Computed values

Task: estimate the TASK result for a P vacancy near the interface of Al2O3 on In-terminated InP(001) (1.9 Å into the InP from interface 2, the lower cation-terminated (001) face of InP against Al2O3, at a site bonded to 4 In) (remark: one site in one model; a metastable level in HSE06; the defect moves or rebonds away from this site; includes a wider rearrangement of the stack; the same calculation in HSE06 missed its lab check).
Answer: transition level above valence band of InP (+3/+2) 1.04 eV and transition level above valence band of InP (+2/+1) 0.67 eV

Q: What does TASK give for a •In≡P2O dangling bond with an added F, near the HfO₂/InP(001) interface with In termination (site in InP, distance to interface 2 = 1.0 Å, lower (001) face terminated by cations, next to HfO₂) (remark: one site in one model; one charge is only metastable; a lower structure may be missing; the passivant also bonds to other atoms; the passivant doesn't stay bonded at the defect; the defect moves or rebonds away from this site; its depth differs with its charge; the same calculation in HSE06 missed its lab check)?
A: The transition level above valence band of InP (+2/+1) is 2.05 eV.